DFT results

| compound | space group | system | functional | result |
|---|---|---|---|---|
| orthorhombic FeSeS | Pmn21 | +2.4% biaxial strain in the (100) plane | DFT-PBEsol | longest S–X distance (X = first-shell neighbor) 2.470 Å; lattice strain perpendicular to the (100) planes -1.307 % |
| monoclinic Zr2Sn2SSe7 | Cm | -3% biaxial strain in the (100) plane | PBE+D3(BJ) | longest S–X distance (X = first-shell neighbor) 2.745 Å; lattice strain perpendicular to the (100) planes 3.387 % |
| monoclinic LiFeS2 | C2/m | +3% biaxial strain in the (001) plane | DFT-PBEsol | longest S–X distance (X = first-shell neighbor) 2.573 Å; lattice strain perpendicular to the (001) planes -2.253 % |
| monoclinic Ge4SSe3 | Pm | +0.5% uniaxial strain along [010] | rev-vdW-DF2 | longest S–X distance (X = first-shell neighbor) 2.511 Å; average transverse strain -0.186 % |
| orthorhombic LiNbSO | Pmm2 | -0.8% uniaxial strain along [100] | DFT-PBE | longest S–X distance (X = first-shell neighbor) 2.399 Å; average transverse strain 0.178 % |
| β-SnS | Cmcm | +1.2% uniaxial strain along [001] | rev-vdW-DF2 | longest S–X distance (X = first-shell neighbor) 2.916 Å; average transverse strain -0.348 % |
| SnSSe | Cm | -1.6% biaxial strain in the (001) plane | PBE+D3(BJ) | longest S–X distance (X = first-shell neighbor) 2.600 Å; lattice strain perpendicular to the (001) planes 1.520 % |
| marcasite FeS2 | Pnnm | +3% biaxial strain in the (001) plane | DFT-PBE | longest S–X distance (X = first-shell neighbor) 2.327 Å; lattice strain perpendicular to the (001) planes -1.399 % |
| monoclinic NbW3S7Se | Pm | +1.5% uniaxial strain along [010] | PBE+D3(BJ) | longest S–X distance (X = first-shell neighbor) 2.453 Å; average transverse strain -0.248 % |
| orthorhombic Sn2S3Se | Pmc21 | - | PBE+D3(BJ) | longest S–X distance (X = first-shell neighbor) 2.606 Å |
| LiFeS2O8 | C2/m | -1.5% biaxial strain in the (100) plane | DFT-PBEsol | longest S–X distance (X = first-shell neighbor) 1.507 Å; lattice strain perpendicular to the (100) planes 0.525 % |
| BaVO2S | Pmm2 | +1.5% uniaxial strain along [010] | DFT-PBEsol | longest S–X distance (X = first-shell neighbor) 2.360 Å |
| orthorhombic NbWMo2S8 | Pmm2 | -2% biaxial strain in the (010) plane | r2SCAN+D3(BJ) | longest S–X distance (X = first-shell neighbor) 2.440 Å; lattice strain perpendicular to the (010) planes 0.670 % |
| AlPS4 | I222 | - | r2SCAN+D3(BJ) | longest S–X distance (X = first-shell neighbor) 2.249 Å |
| monoclinic KAu3S2 | C2/m | +2.25% uniaxial strain along [001] | DFT-r2SCAN | longest S–X distance (X = first-shell neighbor) 2.341 Å |
| Ge2SSe | Pm | +2% biaxial strain in the (001) plane | r2SCAN+rVV10 | longest S–X distance (X = first-shell neighbor) 2.473 Å; lattice strain perpendicular to the (001) planes -1.099 % |
| monoclinic NbW3S3Se5 | Cm | -1.5% uniaxial strain along [001] | PBE+D3(BJ) | longest S–X distance (X = first-shell neighbor) 2.439 Å; average transverse strain 0.289 % |
| Ag6GeCrS8 | Pm | +1% biaxial strain in the (010) plane | DFT-PBEsol | longest S–X distance (X = first-shell neighbor) 2.504 Å; lattice strain perpendicular to the (010) planes -1.430 % |
| orthorhombic Ta3S2 | Aem2 | - | DFT-PBE | longest S–X distance (X = first-shell neighbor) 2.548 Å |
| orthorhombic In4Ga4Se6TeS | Amm2 | +1% uniaxial strain along [010] | DFT-PBE | longest S–X distance (X = first-shell neighbor) 2.332 Å; average transverse strain -0.243 % |
| orthorhombic Cs4Ge3S3 | Fmm2 | - | DFT-r2SCAN | longest S–X distance (X = first-shell neighbor) 2.517 Å |
| orthorhombic Sr2SnS4 | Ama2 | +1.2% biaxial strain in the (010) plane | DFT-PBEsol | longest S–X distance (X = first-shell neighbor) 2.431 Å; lattice strain perpendicular to the (010) planes -0.955 % |
| laffittite (AgHgAsS3) | - | -4.5% biaxial strain in the (001) plane | DFT-r2SCAN | longest S–X distance (X = first-shell neighbor) 3.027 Å; lattice strain perpendicular to the (001) planes 6.069 % |
| orthorhombic TlTaS3 | Pnma | +2.25% uniaxial strain along [100] | DFT-r2SCAN | longest S–X distance (X = first-shell neighbor) 2.768 Å; average transverse strain -0.774 % |
| monoclinic AgCu4As3S4 | Pm | at 4 GPa | DFT-PBE | longest S–X distance (X = first-shell neighbor) 2.475 Å; relative volume change -8.062 % |
| orthorhombic CdZn2S3 | Imm2 | - | DFT-PBE | longest S–X distance (X = first-shell neighbor) 2.562 Å |
| Pb4S3Se | Pmmm | -2.4% biaxial strain in the (001) plane | DFT-r2SCAN | longest S–X distance (X = first-shell neighbor) 3.016 Å; lattice strain perpendicular to the (001) planes 1.872 % |
| monoclinic La4TeS3O4 | Cm | -1% biaxial strain in the (100) plane | DFT-PBE | longest S–X distance (X = first-shell neighbor) 2.430 Å; lattice strain perpendicular to the (100) planes 0.820 % |
| orthorhombic Zn3S2Se | C222 | -2.4% uniaxial strain along [010] | DFT-PBE | longest S–X distance (X = first-shell neighbor) 2.404 Å; average transverse strain 0.674 % |
| monoclinic MoReS4 | Pm | +1% uniaxial strain along [100] | r2SCAN+D3(BJ) | longest S–X distance (X = first-shell neighbor) 2.459 Å; average transverse strain -0.261 % |
| orthorhombic HfSnS4 | Cmmm | -0.8% biaxial strain in the (001) plane | DFT-r2SCAN | longest S–X distance (X = first-shell neighbor) 2.628 Å; lattice strain perpendicular to the (001) planes 0.635 % |
| In5S5Cl | P21/m | +1.5% biaxial strain in the (001) plane | DFT-PBE | longest S–X distance (X = first-shell neighbor) 2.740 Å; lattice strain perpendicular to the (001) planes -1.774 % |